First-principles data

r²SCAN gives AlAs3In4P2 [P1] a unit-cell parameter a of 4.196 Å, a b of 5.935 Å and a lattice parameter c of 11.10 Å.
r²SCAN gives Ba2GePd [R3m] a unit-cell parameter a of 4.533 Å, a lattice parameter c of 26.80 Å, a calculated density of 4.739 g/cm³, an avg. NN distance rNN of 2.978 Å and a separation of the closest pair of atoms of 2.617 Å.
GGA-PBEsol gives substitutional aluminum on the germanium site (Al(Ge)) in Cu2FeGeSe4 [Fmm2] (on 1 of 4 sublattice sites) a unit-cell parameter a of 7.792 Å, a b of 7.824 Å, a lattice parameter c of 10.99 Å, an average distance from the impurity site to the 4 nearest atoms of 2.412 Å and a relative change in mean atomic volume of -0.111 %.
r²SCAN predicts that substitutional thallium on the indium site (Tl(In)) (next to 4 In and 3 Ni) in In14Ni3Pd3 [R3m] (on 1 of 28 sublattice sites) has a unit-cell parameter a of 13.24 Å, a lattice parameter c of 8.088 Å, an average distance from the impurity site to the 7 nearest atoms of 2.925 Å and a relative change in mean atomic volume of 0.379 %.